YScNi$_2$Ga$_2$ (space group P$\bar{3}$m1)
functional: DFT-r2SCAN
density of states at the Fermi level: 0.64 per eV per atom

Ba$_4$Zn$_5$Al (space group I4mm)
functional: DFT-r2SCAN
density of states at the Fermi level: 0.45 per eV per atom

Pd$_8$As$_2$Te (space group C2/m)
functional: DFT-r2SCAN
density of states at the Fermi level: 0.39 per eV per atom

Ag2SeBr5 (space group Cmcm)
functional: r2SCAN+rVV10
density of states at the Fermi level: 0.063 per eV per atom